Calculated properties

Mg2GeS4 (space group Pnma), at 600 K by DFT (r2SCAN) → frequency below which heat is carried in 100 nm grains (50%) 65 cm-1, frequency below which heat is carried in 100 nm grains (90%) 158 cm-1
Sr$_2$Ag$_2$ZrS$_5$ (space group C2/m, #12) by HSE06 + spin-orbit coupling → undoped conductivity over relaxation time (best conducting, 600 K) 0.00013 ×10¹⁸ per Ω m s, undoped conductivity over relaxation time (best conducting, 900 K) 0.010 ×10¹⁸ per Ω m s, undoped conductivity over relaxation time (second, 600 K) 3.9e-05 ×10¹⁸ per Ω m s, undoped conductivity over relaxation time (second, 900 K) 0.0027 ×10¹⁸ per Ω m s, undoped conductivity over relaxation time (third, 600 K) 2.3e-05 ×10¹⁸ per Ω m s, undoped conductivity over relaxation time (third, 900 K) 0.0017 ×10¹⁸ per Ω m s
Zn$_2$FeSbO$_6$ (space group R3, #146) by r2SCAN+U and HSE06 → static dielectric constant 18.5
neptunyl difluoride (space group R$\bar{3}$m, #166) by r2SCAN+rVV10 and HSE06 → static dielectric constant 5.9
PbFCl-type strontium bromide fluoride, at 300 K by DFT (r2SCAN) → median free path (heat carriers) 7.7 nm, median speed (heat carriers) 2.0 km/s, median lifetime (heat carriers) 4.2 ps
AgNbS3 (space group Cmcm) by r2SCAN + spin-orbit coupling (remark: The undoped crystal's own electrons and holes change the coefficient by 10 μV/K or more up to 10¹⁹ per cm³ at 300 K, up to 10²⁰ at 600 K and up to 10²⁰ at 900 K, and the second set's often at heavier doping and lower temperature too. Those values hang on the overlap, and on giving electrons and holes the same relaxation time. r2SCAN can close a real gap. HSE06 gives these bands a gap of 0.29 eV) → undoped conductivity over relaxation time (300 K) 3.3 ×10¹⁸ per Ω m s, undoped conductivity over relaxation time (600 K) 5.2 ×10¹⁸ per Ω m s, undoped conductivity over relaxation time (900 K) 7.8 ×10¹⁸ per Ω m s
CaMgP2O7 (space group P-1), at 300 K by DFT (r2SCAN) → lattice thermal conductivity within one 100 nm grain (a) 1.9 W/(m K), lattice thermal conductivity within one 100 nm grain (b) 2.2 W/(m K), lattice thermal conductivity within one 100 nm grain (c) 1.8 W/(m K)
low-temperature Ru$_2$Ge$_3$, at 600 K by DFT (r2SCAN) → lattice thermal conductivity (a) 1.5 W/(m K), lattice thermal conductivity (b) 1.6 W/(m K), lattice thermal conductivity (c) 1.6 W/(m K)
BaLaAuTe$_2$Se (space group Cmcm, #63) by HSE06 + spin-orbit coupling → undoped Seebeck coefficient with scattering by density of states (600 K) 176 μV/K, undoped Seebeck coefficient with scattering by density of states (900 K) 64 μV/K
AgMgGaSe$_3$ (space group Cm, #8) by DFT (r2SCAN) (remark: signs depend on the cell's orientation) → second-harmonic coefficient (d11) -31.4 pm/V, second-harmonic coefficient (d33) 24.3 pm/V, second-harmonic coefficient (d13) 20.8 pm/V, second-harmonic coefficient (d31) 13.9 pm/V, second-harmonic coefficient (d12) -9.76 pm/V, second-harmonic coefficient (d32) 5.49 pm/V
titanium disulphide (space group R$\bar{3}$m, #166), holes in the valence band by HSE06 + spin-orbit coupling → highest power factor over relaxation time (300 K) 10 ×10¹⁰ W/(m K² s), highest power factor over relaxation time (600 K) 28 ×10¹⁰ W/(m K² s), highest power factor over relaxation time (900 K) 48 ×10¹⁰ W/(m K² s)
potassium barium orthophosphate (space group Pnma, #62) by DFT (r2SCAN) → calculated least direct gap 5.91 eV
K$_2$Ni$_3$S$_4$ (space group Fddd, #70), n-type conduction by HSE06 + spin-orbit coupling → Seebeck coefficient at 900 K (doping 1e+18 per cm³) -763 μV/K, Seebeck coefficient at 900 K (doping 1e+19 per cm³) -564 μV/K, Seebeck coefficient at 900 K (doping 1e+20 per cm³) -366 μV/K, Seebeck coefficient at 900 K (doping 1e+21 per cm³) -167 μV/K
TbCu(SO4)(OH)3 (space group Pnma) by DFT (r2SCAN) → rms displacement at 298 K (Tb, a) 0.080 Å, rms displacement at 298 K (Tb, b) 0.070 Å, rms displacement at 298 K (Tb, c) 0.071 Å, rms displacement at 298 K (Cu, a) 0.118 Å, rms displacement at 298 K (Cu, b) 0.094 Å, rms displacement at 298 K (Cu, c) 0.074 Å
Ca$_3$Lu$_4$O$_9$ (space group R3, #146) by DFT (r2SCAN) → elastic constant (C15) -2.1 GPa
Cs2NaAl3F12 (space group R-3m) by DFT (r2SCAN) → nearest neighbours (Al–F) 1.76 Å, nearest neighbours (Na–F) 2.28 Å, nearest neighbours (Cs–F) 3.03 Å
AuAsO$_3$ (space group C2/m, #12) by r2SCAN + spin-orbit coupling (remark: The undoped crystal's own electrons and holes change the coefficient by 10 μV/K or more up to 10²⁰ per cm³ at 300 K, up to 10²⁰ at 600 K and up to 10²¹ at 900 K, and the second set's often at heavier doping and lower temperature too. Those values, of which some even have their sign reversed, hang on the overlap, and on giving electrons and holes the same relaxation time. r2SCAN can close a real gap. HSE06 gives these bands a gap of 0.30 eV) → undoped Seebeck coefficient (third, 300 K) -29 μV/K, undoped Seebeck coefficient (third, 600 K) -23 μV/K, undoped Seebeck coefficient (third, 900 K) -17 μV/K
Ba$_2$LaMnSe$_5$ (space group Cmc2$_1$, #36) by r2SCAN+rVV10 → mean phonon frequency (Ba) 84 cm-1, mean phonon frequency (La) 105 cm-1, mean phonon frequency (Mn) 174 cm-1, mean phonon frequency (Se) 116 cm-1
Mg$_2$PdO$_4$ (space group Imma, #74) by hybrid DFT (HSE06) → electronic permittivity 4.58, refractive index 2.14, birefringence 0.512, reflectance below the gap 0.132, electronic polarisability 9.91 Å³ per formula unit
CaNiGa$_2$ (space group Cmcm, #63) by DFT (r2SCAN) → highest phonon frequency 243 cm-1, mean phonon frequency 156 cm-1, Debye temperature of the mean phonon frequency 300 K, widest phonon gap 0 cm-1, zero point energy 29.0 meV/atom, isochoric specific heat at 298 K 0.398 J/(g K)
Rb5Au3O2 (space group Pbam) by r2SCAN+rVV10 → rms displacement at 298 K (O, a) 0.124 Å, rms displacement at 298 K (O, b) 0.118 Å, rms displacement at 298 K (O, c) 0.130 Å
phase III disodium sulfate, n-type conduction by r2SCAN + spin-orbit coupling → Seebeck coefficient at 900 K (doping 1e+18 per cm³) -554 μV/K, Seebeck coefficient at 900 K (doping 1e+19 per cm³) -357 μV/K, Seebeck coefficient at 900 K (doping 1e+20 per cm³) -172 μV/K
HgCd$_3$Se$_4$ (space group Pmn2$_1$, #31) by r2SCAN+rVV10 and r2SCAN (remark: signs depend on the cell's orientation) → piezoelectric strain coefficient (d15) 14.4 pC/N, piezoelectric strain coefficient (d24) 14.2 pC/N, piezoelectric strain coefficient (d31) 4.5 pC/N, piezoelectric strain coefficient (d32) 4.7 pC/N, piezoelectric strain coefficient (d33) -8.3 pC/N
NiAs-type IrSn (space group P63/mmc) by PBEsol + spin-orbit coupling → superconducting gap 0.017 meV, London penetration depth 40 nm, coherence length 7000 nm, Sommerfeld coefficient with phonon enhancement 2.8 mJ/(K² mol of formula units), states of both spins at Fermi level 0.44 per eV per atom, plasma energy 5.9 eV
TaRhSn (space group F-43m), electrons by r2SCAN + spin-orbit coupling (remark: The undoped crystal's own electrons and holes change the coefficient by 10 μV/K or more up to 10¹⁸ per cm³ at 900 K, and the second set's often at heavier doping and lower temperature too. Those values hang on the gap, and on giving electrons and holes the same relaxation time. HSE06 gives these bands a gap of 1.45 eV) → highest power factor over relaxation time (300 K) 7.8 ×10¹⁰ W/(m K² s), highest power factor over relaxation time (600 K) 19 ×10¹⁰ W/(m K² s), highest power factor over relaxation time (900 K) 37 ×10¹⁰ W/(m K² s)
magnesium tellurite (space group Pnma, #62), n-type conduction by HSE06 + spin-orbit coupling → Seebeck coefficient at 300 K (doping 1e+18 per cm³) -662 μV/K, Seebeck coefficient at 300 K (doping 1e+19 per cm³) -464 μV/K, Seebeck coefficient at 300 K (doping 1e+20 per cm³) -270 μV/K, Seebeck coefficient at 300 K (doping 1e+21 per cm³) -96 μV/K
Cs2LiLa(BO3)2 (space group Pbcm) by DFT (r2SCAN) → rms displacement at 298 K (La, a) 0.079 Å, rms displacement at 298 K (La, b) 0.088 Å, rms displacement at 298 K (La, c) 0.086 Å, rms displacement at 298 K (B, a) 0.098 Å, rms displacement at 298 K (B, b) 0.100 Å, rms displacement at 298 K (B, c) 0.096 Å
magnesium thioaluminate (space group Pnma, #62), n-type conduction by r2SCAN + spin-orbit coupling → highest power factor over relaxation time (300 K) 7.2 ×10¹⁰ W/(m K² s), highest power factor over relaxation time (600 K) 18 ×10¹⁰ W/(m K² s), highest power factor over relaxation time (900 K) 31 ×10¹⁰ W/(m K² s)
sodium nickel carbonophosphate (space group P2$_1$/m, #11) by r2SCAN+U and HSE06 → electronic permittivity 2.51, ionic permittivity 3.82, refractive index 1.58, birefringence 0.066, reflectance below the gap 0.051, electronic polarisability 11.8 Å³ per formula unit
ordered inverse spinel dizinc stannate (space group P4$_1$22, #91), Zn 2p3/2 core level by hybrid DFT (HSE06) → binding energy from the valence band top 1016.15 eV
YNi$_4$As$_2$ (space group P4$_2$/mnm, #136) by DFT (r2SCAN) → mean on site force constant (Y) 141 N/m, mean on site force constant (Ni) 112 N/m, mean on site force constant (As) 183 N/m
Ba$_3$In$_2$O$_5$Te (space group P4/mmm, #123) by r2SCAN + spin-orbit coupling (remark: The undoped crystal's own electrons and holes change the coefficient by 10 μV/K or more up to 10¹⁹ per cm³ at 300 K, up to 10²⁰ at 600 K and up to 10²⁰ at 900 K, and the second set's often at heavier doping and lower temperature too. Those values, of which some even have their sign reversed, hang on the gap, and on giving electrons and holes the same relaxation time. r2SCAN usually makes a gap too narrow. HSE06 gives these bands a gap of 0.42 eV) → undoped conductivity over relaxation time (300 K) 0.64 ×10¹⁸ per Ω m s, undoped conductivity over relaxation time (600 K) 2.0 ×10¹⁸ per Ω m s, undoped conductivity over relaxation time (900 K) 4.0 ×10¹⁸ per Ω m s